formula  system  method  remark  G<sub>rel</sub> of the product complex (25 °C, reference: infinitely separated reactants) [kJ mol⁻¹]
cleavage of the Si–N bond in the silicon nitride model cluster Si(NH<sub>2</sub>)(OH)<sub>2</sub>-NHSiH<sub>3</sub> by aqueous OH⁻ in the presence of N(CH<sub>3</sub>)<sub>4</sub>⁺  3 further explicit waters, etchant at 1 mol/L, its parts already together, associative path  LC-ωPBE-D3(BJ)/SMD//B3LYP-D4  this method missed its lab check  -32.0
breaking of the silicon–silicon bond in SiF<sub>3</sub>-SiH<sub>3</sub> (a molecular model of silicon) by the F⁻ anion with the NH<sub>4</sub>⁺ cation in water  3 further explicit waters, etchant at 1 mol/L, its parts already together, associative path  DLPNO-CCSD(T)/CBS//B3LYP-D4 plus ωB97M-V/SMD solvation  this method missed its lab check  -127.6